At the r2SCAN level, Pd4 Sb4 Zr3 (I-42m) shows a distance to the next valence band of 0.00 eV. At the r²SCAN+rVV10 level, C3H8N2O6Zn (P212121) shows a distance to the next valence band of 0.00 eV.